Computed values

Q: What does HSE06 on r2SCAN geometries give for a Zn atom (bonded to 5 O; 3.82 Å from the defect) at an O vacancy (charge +2; the missing O was bonded to 3 In and 1 Ga; nearest metals In at 2.2 Å, Ga at 2.4 Å, In at 2.4 Å, In at 2.6 Å and Ga at 3.4 Å) in InGaZnO4 in the amorphous state (remark: such values missed their lab check; a learned potential made the glass; the sign means little, as η is near 1)?
A: The quadrupole coupling C_Q of ⁶⁷Zn is -8.7 MHz.